compound; space group; functional; remark; result
Sc3Pd2Ga4; No. 12; r2SCAN; -; "unscreened free-carrier plasma energy ħω_p 3.24 eV; minimum unscreened plasma energy over polarizations 2.75 eV; position of the lowest plasmon resonance 13.93 eV; −Re(ε)/Im(ε) at a wavelength of 633 nm 0.15; absorptance averaged over the solar spectrum in the opaque limit 44 %; daylight transmittance of a 10 nm film 32 %"
Mg6RhZn; No. 139; r2SCAN; -; "CIELAB lightness 88; a* -2; yellowness (b*) 0.00; chroma in the CIE L*a*b* colour space 2"
o-holmium manganite; -; r2SCAN+U; -; "5d-projected electron count per Ho site in the occupied bands 1.2; centre of gravity of the occupied Ho 5d states with respect to the top of the valence band -4.45 eV; 3d-projected electron count per Mn site in the occupied bands 4.9; centre of gravity of the occupied Mn 3d states with respect to the top of the valence band -4.27 eV; 2p-projected electron count per O site in the occupied bands 5.0; centre of gravity of the occupied O 2p states with respect to the top of the valence band -3.89 eV"
Mg4CuZn; I422; r2SCAN; metallic, and in good metals electrons carry most of the heat; "electronic thermal conductivity from the Wiedemann–Franz law at 300 K 130 W/(m K); bulk-to-shear modulus ratio 2.74; longitudinal wave velocity 4.98 km/s; shear wave velocity 2.47 km/s; Debye sound velocity v_D 2.77 km/s; Debye temperature 312 K; κ_min 0.79 W/(m K)"
Ni4As3Se5; R3; HSE06; -; calculated band gap 0.0 eV
NiRu2Ga3; No. 123; r2SCAN; -; "Ru quadrupolar coupling constant C_Q (absolute value) 7.49 MHz; highest NQR transition frequency for Ru 2.25 MHz"
SrBiO2Cl; Cmcm; r2SCAN; -; "bulk-to-shear modulus ratio 2.51; longitudinal wave velocity 3.41 km/s; shear wave velocity 1.74 km/s; Debye sound velocity v_D 1.95 km/s; Debye temperature 213 K; κ_min 0.52 W/(m K)"
MnFeGa; No. 194; r2SCAN; -; "d ln μ/d ln V of the magnetic moment μ 0.65; modulus of hydrostatic compression 127 GPa"
Au2SbS2; C2/m; r2SCAN+rVV10; -; "nearest-neighbour Au–S distance 2.30 angstrom; nearest-neighbour Sb–S distance 2.53 angstrom"
HfCoCu; No. 63; r2SCAN; -; "Hf-site V_zz 11.0 ×10²¹ V/m²; η of the EFG at Hf 0.07; Hf quadrupolar coupling constant C_Q (absolute value) 898 MHz; highest NQR transition frequency for Hf 192 MHz; Co-site V_zz -1.15 ×10²¹ V/m²; η of the EFG at Co 0.65"
NaPbTi2O6; No. 15; r2SCAN; -; "2p-projected electron count per O site in the occupied bands 4.9; normalized first moment of the occupied O 2p projected density of states about E_F -3.65 eV"
AgRhGeS4; No. 74; r2SCAN; -; "G 39.6 GPa; elastic modulus 104 GPa; Poisson's ratio 0.32; ρ_calc 5.19 g/cm^3; modulus of hydrostatic compression 95.7 GPa; universal anisotropy index (5G_V/G_R + K_V/K_R − 6) 0.48"